Calculated properties

According to HISS, the (100) surface of SrAs [Immm] (11.4 Å film) has an electron affinity of 2.71 eV.
At the TASK level, the Ba₂CdAsBi (100) surface [Cmc2₁] (9.4 Å thick layer) shows an electron affinity of 1.78 eV.